Calculated properties

Within DFT-r2SCAN, RhIrGa2 [P4/mmm] is found to have a worst-axis ρ_0λ of 16.2 ×10⁻¹⁶ Ω m².
Fr3FeH6 [Fm-3m] was studied in DFT-r2SCAN, where its size of the spin moment per iron atom with spin-orbit interaction included equals 0.88 μ_B and its net spin magnetisation including spin-orbit coupling equals 1.00 μB per formula unit.